When an O atom (bonded to 2 In and 1 Ga; 3.22 Å from the defect) at an O vacancy (charge +2; the missing O was bonded to 2 In and 1 Ga; nearest metals In at 2.3 Å, Ga at 2.9 Å, In at 3.0 Å, Ga at 3.7 Å and Ga at 3.8 Å) in InGaZnO4 in the amorphous phase is calculated with r²SCAN (remark: not checked against measurements; a learned potential made the glass; without the cell's charged background, about 0.2 eV higher per unit of positive charge; with the core hole its sign may differ), the initial-state O 1s core-level binding energy shift relative to the O average in the defect-free film is 0.09 eV and the initial-state O 1s core-level binding energy shift relative to the same atom in the defect-free structure is -0.02 eV.